Calculated properties

LaY2Cu2Ga2 in R-3m
functional: DFT-r2SCAN
occupation n_5d per La atom: 2.0
barycentre of the filled part of the La 5d band referenced to the Fermi energy: -2.15 eV
occupation n_4f per La atom: 0.2
barycentre of the filled part of the La 4f band referenced to the Fermi energy: -1.26 eV
occupation n_4d per Y atom: 2.1
barycentre of the filled part of the Y 4d band referenced to the Fermi energy: -1.66 eV

cerium formate in R3m, No. 160
functional: r2SCAN+U
occupation n_5d per Ce atom: 1.1
centre of gravity of the occupied Ce 5d states with respect to the top of the valence band: -5.81 eV
occupation n_4f per Ce atom: 1.1
centre of gravity of the occupied Ce 4f states with respect to the top of the valence band: -0.19 eV
occupation n_1s per H atom: 0.8
centre of gravity of the occupied H 1s states with respect to the top of the valence band: -7.50 eV

WRu3 in Pm-3m
functional: DFT-r2SCAN
occupation n_5d per W atom: 4.7
barycentre of the filled part of the W 5d band referenced to the Fermi energy: -3.21 eV
occupation n_4d per Ru atom: 7.2
barycentre of the filled part of the Ru 4d band referenced to the Fermi energy: -2.92 eV

Pt9Ga2Sb in P4/mmm, No. 123
functional: DFT-r2SCAN
occupation n_5d per Pt atom: 9.0
barycentre of the filled part of the Pt 5d band referenced to the Fermi energy: -3.57 eV
occupation n_4s per Ga atom: 1.3
barycentre of the filled part of the Ga 4s band referenced to the Fermi energy: -7.04 eV
occupation n_4p per Ga atom: 2.1
barycentre of the filled part of the Ga 4p band referenced to the Fermi energy: -5.14 eV

Ti2FeGa2 in I4_1/amd, No. 141
functional: DFT-r2SCAN
occupation n_4p per Ga atom: 2.5
barycentre of the filled part of the Ga 4p band referenced to the Fermi energy: -2.97 eV

Ti3MoGa in Cmcm, No. 63
functional: DFT-r2SCAN
occupation n_4p per Ga atom: 2.7
barycentre of the filled part of the Ga 4p band referenced to the Fermi energy: -2.71 eV

Sc2ZnAl3 in Fmmm, No. 69
functional: DFT-r2SCAN
occupation n_3d per Sc atom: 2.0
barycentre of the filled part of the Sc 3d band referenced to the Fermi energy: -1.64 eV
occupation n_3d per Zn atom: 9.9
barycentre of the filled part of the Zn 3d band referenced to the Fermi energy: -7.57 eV
occupation n_3p per Al atom: 2.6
barycentre of the filled part of the Al 3p band referenced to the Fermi energy: -2.94 eV

CsRb2HgF5 in I4/mcm, No. 140
functional: DFT-r2SCAN
occupation n_2p per F atom: 5.8
centre of gravity of the occupied F 2p states with respect to the top of the valence band: -1.99 eV

BaCu2Ge2O7 in Pnma
functional: r2SCAN+U
occupation n_4p per Ge atom: 1.0
centre of gravity of the occupied Ge 4p states with respect to the top of the valence band: -4.37 eV
occupation n_2p per O atom: 5.1
centre of gravity of the occupied O 2p states with respect to the top of the valence band: -2.75 eV

(H3O)VF6 in P-1, No. 2
functional: r2SCAN+rVV10
occupation n_2p per F atom: 5.4
centre of gravity of the occupied F 2p states with respect to the top of the valence band: -1.58 eV

HfTi2SnC in P4/mmm, No. 123
functional: DFT-r2SCAN
occupation n_5p per Sn atom: 3.1
barycentre of the filled part of the Sn 5p band referenced to the Fermi energy: -3.48 eV
occupation n_2p per C atom: 3.4
barycentre of the filled part of the C 2p band referenced to the Fermi energy: -3.95 eV

La2Mg3Ru2 in C2/m
functional: DFT-r2SCAN
occupation n_5d per La atom: 2.4
barycentre of the filled part of the La 5d band referenced to the Fermi energy: -1.90 eV
occupation n_4f per La atom: 0.2
barycentre of the filled part of the La 4f band referenced to the Fermi energy: -1.41 eV
occupation n_4d per Ru atom: 7.6
barycentre of the filled part of the Ru 4d band referenced to the Fermi energy: -1.93 eV

ZrV6Sn6 in P6/mmm, No. 191
functional: DFT-r2SCAN
occupation n_4d per Zr atom: 3.2
barycentre of the filled part of the Zr 4d band referenced to the Fermi energy: -2.00 eV
occupation n_3d per V atom: 4.0
barycentre of the filled part of the V 3d band referenced to the Fermi energy: -1.66 eV
occupation n_5s per Sn atom: 1.4
barycentre of the filled part of the Sn 5s band referenced to the Fermi energy: -7.83 eV

Ba2Co(SeO3)2Cl2 in Pnnm, No. 58
functional: r2SCAN+U
occupation n_3p per Cl atom: 5.7
centre of gravity of the occupied Cl 3p states with respect to the top of the valence band: -1.54 eV
occupation n_2p per O atom: 5.0
centre of gravity of the occupied O 2p states with respect to the top of the valence band: -2.81 eV

BaMg2In4Al in R-3m, No. 166
functional: DFT-r2SCAN
occupation n_5p per Ba atom: 6.0
barycentre of the filled part of the Ba 5p band referenced to the Fermi energy: -14.05 eV
occupation n_5s per In atom: 1.4
barycentre of the filled part of the In 5s band referenced to the Fermi energy: -5.08 eV
occupation n_5p per In atom: 2.5
barycentre of the filled part of the In 5p band referenced to the Fermi energy: -2.64 eV

C6H18I4N2Pb in P2_1/c, No. 14
functional: r2SCAN+rVV10
occupation n_6p per Pb atom: 1.6
centre of gravity of the occupied Pb 6p states with respect to the top of the valence band: -3.20 eV
occupation n_2p per C atom: 3.0
centre of gravity of the occupied C 2p states with respect to the top of the valence band: -5.22 eV
occupation n_5p per I atom: 5.5
centre of gravity of the occupied I 5p states with respect to the top of the valence band: -1.23 eV

NiZnGe in P4/nmm
functional: DFT-r2SCAN
occupation n_4p per Ge atom: 3.4
barycentre of the filled part of the Ge 4p band referenced to the Fermi energy: -3.67 eV

LaIr2Ga5 in Immm, No. 71
functional: DFT-r2SCAN
occupation n_4s per Ga atom: 1.1
barycentre of the filled part of the Ga 4s band referenced to the Fermi energy: -6.83 eV
occupation n_4p per Ga atom: 2.0
barycentre of the filled part of the Ga 4p band referenced to the Fermi energy: -3.78 eV

Li4NpO5 in I4/m, No. 87
functional: r2SCAN+U
occupation n_6d per Np atom: 1.8
centre of gravity of the occupied Np 6d states with respect to the top of the valence band: -3.39 eV
occupation n_5f per Np atom: 3.6
centre of gravity of the occupied Np 5f states with respect to the top of the valence band: -1.26 eV
occupation n_2p per O atom: 4.8
centre of gravity of the occupied O 2p states with respect to the top of the valence band: -2.09 eV

C4H2Cl2N4O3 in P21/c
functional: r2SCAN+rVV10
occupation n_2p per C atom: 2.4
centre of gravity of the occupied C 2p states with respect to the top of the valence band: -5.88 eV
occupation n_1s per H atom: 0.3
centre of gravity of the occupied H 1s states with respect to the top of the valence band: -7.57 eV
occupation n_2p per O atom: 4.3
centre of gravity of the occupied O 2p states with respect to the top of the valence band: -4.92 eV

Ni7SbAs2 in I4/mmm, No. 139
functional: DFT-r2SCAN
occupation n_3d per Ni atom: 8.9
barycentre of the filled part of the Ni 3d band referenced to the Fermi energy: -2.09 eV
occupation n_5s per Sb atom: 1.6
barycentre of the filled part of the Sb 5s band referenced to the Fermi energy: -11.17 eV
occupation n_5p per Sb atom: 3.7
barycentre of the filled part of the Sb 5p band referenced to the Fermi energy: -5.28 eV

Mn(SO4)2·2H2O in P-1, No. 2
functional: r2SCAN+U+rVV10
occupation n_2p per O atom: 4.9
centre of gravity of the occupied O 2p states with respect to the top of the valence band: -3.22 eV

Sr2PaNpS6 in P2_1/c, No. 14
functional: r2SCAN+rVV10
occupation n_6d per Pa atom: 2.8
occupation n_5f per Pa atom: 1.6
centre of gravity of the occupied Pa 5f states with respect to the top of the valence band: -2.49 eV
occupation n_6d per Np atom: 2.0
occupation n_5f per Np atom: 4.2
centre of gravity of the occupied Np 5f states with respect to the top of the valence band: -0.42 eV

RbAcW2O8 in C2/m, No. 12
functional: DFT-r2SCAN
occupation n_5d per W atom: 3.1
centre of gravity of the occupied W 5d states with respect to the top of the valence band: -3.77 eV
occupation n_2p per O atom: 4.8
centre of gravity of the occupied O 2p states with respect to the top of the valence band: -2.04 eV